DFT results

| compound | case | functional | remark | high-pressure-limit log₁₀(reaction efficiency per collision) at 100 °C | high-pressure-limit log₁₀(reaction efficiency per collision) at 200 °C | high-pressure-limit log₁₀(reaction efficiency per collision) at 300 °C | high-pressure-limit log₁₀(reaction efficiency per collision) at 400 °C |
|---|---|---|---|---|---|---|---|
| the gas-phase protolysis Pt(acac)2 + (CH3)3CNH2 → Pt((CH3)3CNH)(acac) + Hacac | Hacac: acetylacetone (enol), acac: acetylacetonate | transition-state theory with Eckart tunneling on ωB97M-V//ωB97X-D3(BJ) | this method missed its lab check on rates | -19.3 | -15.4 | -13.6 | -12.5 |